First-principles data

compound & case & method & remark & activation barrier relative to the adsorbed reactants [eV] & ΔETS vs. isolated reactants [eV] & backward activation energy Ea,b [eV] \\
\hline
amorphous SiO2 surface bearing 4.1 OH per square nanometer & etch step (*O)2SiCl2 + HCl(g) → (*O)SiCl3 + *OH (HCl breaking the Si-O back bond; once the site has reacted with 1 HCl), central Si with r(Si–O) = 1.60, 1.61 Å and r(Si–Cl) = 2.03, 2.04 Å before reaction, scissile bond 1.61 Å, A_cell = 1.45 nm² & HSE06-D3(BJ)//r2SCAN+rVV10 with a CCSD(T) cluster correction & r2SCAN+rVV10 missed its lab check on barriers; one patch of a glass that a learned potential made; one site of one small amorphous model; the surface is metastable, as it has a lower form & 1.69 & 1.28 & 1.28 \\